Calculated properties

compound; space group; system; theory; remark; result
one Zn atom on unsupported monolayer 1H-MoS₂ with a 21.8° tilt boundary of pentagon-heptagon pairs, S-S bonded; -; -; HSE06+rVV10 on r2SCAN+rVV10 geometries; the same calculation in r2SCAN+rVV10 missed its lab check; "E_bind at the most favourable binding site, free-atom reference, positive when bound 1.06 eV; energy at the most stable site relative to an adatom on the pristine sheet -0.85 eV"
Cu; No. 225; Al-Ti pair (Al on Cu's site and Ti on Cu's site), supercell with 108 lattice sites; DFT (r2SCAN); this method missed its lab check on indium's pairs in Cu and Ag; binding energy Eb in the most energetically favorable arrangement identified (positive values indicate attraction) 0.046 eV
lone nickel adatom on suspended monolayer 1H-TaS₂ with one oxygen dopant replacing an S atom of the upper face; -; -; rev-vdW-DF2; the same calculation in r2SCAN+rVV10 missed its lab check; "E_bind at the most favourable binding site, free-atom reference, positive when bound 4.46 eV; ΔETS for atom permeation, referenced to the gas-phase atom -2.00 eV; adsorption energy at the most stable site relative to bulk Ni, negative if more stable than the bulk 0.41 eV; transition-state energy of through-layer migration, bulk nickel as reference 2.88 eV; energy at the most stable site relative to an adatom on the pristine sheet -0.16 eV; energy relative to an adatom on the pristine sheet at the transition state for passing through 2.31 eV"
Co; No. 225; O-O pair (interstitial O), 108-site cell, d(O–O) = 3.66 Å, 1 host neighbor in common, CN(O–Co) = 6 for each; DFT (r2SCAN); "not checked against measurements; r2SCAN overstates cobalt's moment"; binding energy (positive for attraction) -0.212 eV
single Hf atom on freestanding 1H-phase MoSe₂ monolayer with two Se vacancies on opposite faces at nearest sites; -; -; rev-vdW-DF2 on r2SCAN+rVV10 geometries; the same calculation in r2SCAN+rVV10 missed its lab check; "E_bind at the most favourable binding site, free-atom reference, positive when bound 6.03 eV; ΔETS for atom permeation, referenced to the gas-phase atom -3.82 eV; energy at the most stable site relative to an adatom on the pristine sheet -3.93 eV; energy relative to an adatom on the pristine sheet at the transition state for passing through -1.71 eV"
one W atom on free-standing pristine monolayer 1H-MoS₂, at 4% biaxial tension; -; -; HSE06+rVV10 on r2SCAN+rVV10 geometries; the same calculation in r2SCAN+rVV10 missed its lab check; "E_bind at the most favourable binding site, free-atom reference, positive when bound 5.12 eV; ΔETS for atom permeation, referenced to the gas-phase atom -3.08 eV"
single Ta atom on freestanding 1H-phase WSe₂ monolayer with two Se vacancies on opposite faces at nearest sites; -; -; HSE06+rVV10 on r2SCAN+rVV10 geometries; the same calculation in r2SCAN+rVV10 missed its lab check; "E_bind at the most favourable binding site, free-atom reference, positive when bound 6.23 eV; ΔETS for atom permeation, referenced to the gas-phase atom -4.25 eV; energy at the most stable site relative to an adatom on the pristine sheet -4.38 eV; energy relative to an adatom on the pristine sheet at the transition state for passing through -2.40 eV"
one Sr atom on an ideal, vacancy-free GaS ML membrane (freestanding); -; -; r2SCAN+rVV10; this method missed its lab check; "E_bind at the most favourable binding site, free-atom reference, positive when bound 1.84 eV; ΔETS for atom permeation, referenced to the gas-phase atom 1.48 eV; adsorption energy at the most stable site relative to bulk Sr, negative if more stable than the bulk 0.14 eV; transition-state energy of through-layer migration, bulk strontium as reference 3.46 eV"
Ag adatom on a free-standing 1T-HfS₂ monolayer with a nearest-neighbour S divacancy across the layer, one vacancy in the top and one in the bottom face; -; -; RPBE on r2SCAN+rVV10 geometries; the same calculation in r2SCAN+rVV10 missed its lab check; "E_bind at the most favourable binding site, free-atom reference, positive when bound 2.14 eV; ΔETS for atom permeation, referenced to the gas-phase atom -0.31 eV; energy at the most stable site relative to an adatom on the pristine sheet -1.45 eV; energy relative to an adatom on the pristine sheet at the transition state for passing through 0.38 eV"
Pd adatom on free-standing 1H-MoSe₂ monolayer with a MoSe_3 vacancy cut from the upper face, one Mo removed with three of its Se neighbours; -; -; rev-vdW-DF2 on r2SCAN+rVV10 geometries; the same calculation in r2SCAN+rVV10 missed its lab check; "E_bind at the most favourable binding site, free-atom reference, positive when bound 4.54 eV; ΔETS for atom permeation, referenced to the gas-phase atom -4.04 eV; energy at the most stable site relative to an adatom on the pristine sheet -2.37 eV; energy relative to an adatom on the pristine sheet at the transition state for passing through -1.87 eV"
one iron atom on an unsupported, defect-free hexagonal bilayer of SiO₂; -; -; RPBE on r2SCAN+rVV10 geometries; the same calculation in r2SCAN+rVV10 missed its lab check; "E_bind at the most favourable binding site, free-atom reference, positive when bound -0.20 eV; ΔETS for atom permeation, referenced to the gas-phase atom 1.07 eV"
one C atom on free-standing monolayer 1H-WS2 with one S vacancy in the upper face; -; -; RPBE-D3(0) on r2SCAN+rVV10 geometries; barely checked against measurements; atomic binding energy at the strongest binding site (free-atom reference, exothermic positive) 6.84 eV
single Ir adatom on a free-standing pristine 1H-TaS₂ monolayer; -; -; rev-vdW-DF2; the same calculation in r2SCAN+rVV10 missed its lab check; "E_bind at the most favourable binding site, free-atom reference, positive when bound 6.46 eV; ΔETS for atom permeation, referenced to the gas-phase atom -3.49 eV; adsorption energy at the most stable site relative to bulk Ir, negative if more stable than the bulk 1.25 eV; transition-state energy of through-layer migration, bulk iridium as reference 4.22 eV"
one Bi atom on free-standing monolayer GaSe with one Se vacancy in the upper face; -; -; HSE06+rVV10 on r2SCAN+rVV10 geometries; "the same calculation in r2SCAN+rVV10 missed its lab check; may not be converged"; "E_bind at the most favourable binding site, free-atom reference, positive when bound 3.03 eV; ΔETS for atom permeation, referenced to the gas-phase atom 0.73 eV; energy at the most stable site relative to an adatom on the pristine sheet -2.75 eV; energy relative to an adatom on the pristine sheet at the transition state for passing through 1.01 eV"
lone Pb atom on free-standing graphene with a V3 trivacancy; -; -; rev-vdW-DF2 on r2SCAN+rVV10 geometries; the same calculation in r2SCAN+rVV10 missed its lab check; "E_bind at the most favourable binding site, free-atom reference, positive when bound 3.99 eV; ΔETS for atom permeation, referenced to the gas-phase atom -1.98 eV; energy at the most stable site relative to an adatom on the pristine sheet -3.52 eV; energy relative to an adatom on the pristine sheet at the transition state for passing through -1.51 eV"
one Fe adatom on unsupported graphene with a double vacancy whose 4 dangling bonds are each capped by one H; -; -; r2SCAN+rVV10; this method missed its lab check; "E_bind at the most favourable binding site, free-atom reference, positive when bound 1.49 eV; ΔETS for atom permeation, referenced to the gas-phase atom -0.76 eV; adsorption energy at the most stable site relative to bulk Fe, negative if more stable than the bulk 3.39 eV; transition-state energy of through-layer migration, bulk iron as reference 4.13 eV; energy at the most stable site relative to an adatom on the pristine sheet -0.83 eV; energy relative to an adatom on the pristine sheet at the transition state for passing through -0.10 eV"
single Nb adatom on a free-standing h-BN monolayer containing a single N vacancy; -; -; RPBE on r2SCAN+rVV10 geometries; "the same calculation in r2SCAN+rVV10 missed its lab check; a lower state that displaces an atom of the sheet isn't counted"; "E_bind at the most favourable binding site, free-atom reference, positive when bound 3.47 eV; energy at the most stable site relative to an adatom on the pristine sheet -3.00 eV"
Ti adatom on a free-standing 1H-WS₂ monolayer with two neighbouring V_S2 column vacancies, top and bottom S missing in each; -; -; rev-vdW-DF2 on r2SCAN+rVV10 geometries; the same calculation in r2SCAN+rVV10 missed its lab check; "E_bind at the most favourable binding site, free-atom reference, positive when bound 5.49 eV; ΔETS for atom permeation, referenced to the gas-phase atom -2.51 eV; energy at the most stable site relative to an adatom on the pristine sheet -3.33 eV; energy relative to an adatom on the pristine sheet at the transition state for passing through -0.34 eV"
one Cr atom on an ideal, vacancy-free InSe ML membrane (freestanding); -; -; rev-vdW-DF2 on r2SCAN+rVV10 geometries; the same calculation in r2SCAN+rVV10 missed its lab check; E_bind at the most favourable binding site, free-atom reference, positive when bound 1.74 eV
isolated Sr atom on free-standing monolayer h-BN with a tetravacancy (one N and its 3 neighbours removed) whose 6 rim sites are occupied by O; -; -; rev-vdW-DF2 on r2SCAN+rVV10 geometries; the same calculation in r2SCAN+rVV10 missed its lab check; "E_bind at the most favourable binding site, free-atom reference, positive when bound 1.28 eV; energy at the most stable site relative to an adatom on the pristine sheet -1.05 eV"
one Al atom on free-standing pristine monolayer 1H-MoTe2; -; -; r2SCAN+rVV10; this method missed its lab check; "E_bind at the most favourable binding site, free-atom reference, positive when bound 2.01 eV; ΔETS for atom permeation, referenced to the gas-phase atom -0.01 eV; adsorption energy at the most stable site relative to bulk Al, negative if more stable than the bulk 1.72 eV; transition-state energy of through-layer migration, bulk aluminum as reference 3.72 eV"
one Cs atom on free-standing monolayer 1H-WSe2 with two Se vacancies, one in each face and as close as they can be; -; -; RPBE on r2SCAN+rVV10 geometries; the same calculation in r2SCAN+rVV10 missed its lab check; "E_bind at the most favourable binding site, free-atom reference, positive when bound 1.76 eV; ΔETS for atom permeation, referenced to the gas-phase atom 5.67 eV; energy at the most stable site relative to an adatom on the pristine sheet -1.13 eV; energy relative to an adatom on the pristine sheet at the transition state for passing through 6.30 eV"
one Pb atom on free-standing monolayer 1H-NbS2 with one S vacancy in the upper face; -; -; RPBE on rev-vdW-DF2 geometries; the same calculation in r2SCAN+rVV10 missed its lab check; "E_bind at the most favourable binding site, free-atom reference, positive when bound 2.91 eV; ΔETS for atom permeation, referenced to the gas-phase atom 2.19 eV; energy at the most stable site relative to an adatom on the pristine sheet 0.43 eV; energy relative to an adatom on the pristine sheet at the transition state for passing through 5.53 eV"
one Mg atom on free-standing monolayer h-BN with a single B vacancy; -; -; r2SCAN+rVV10; this method missed its lab check; "E_bind at the most favourable binding site, free-atom reference, positive when bound 6.13 eV; ΔETS for atom permeation, referenced to the gas-phase atom -4.87 eV; adsorption energy at the most stable site relative to bulk Mg, negative if more stable than the bulk -4.32 eV; transition-state energy of through-layer migration, bulk magnesium as reference -3.05 eV; energy at the most stable site relative to an adatom on the pristine sheet -5.99 eV; energy relative to an adatom on the pristine sheet at the transition state for passing through -4.73 eV"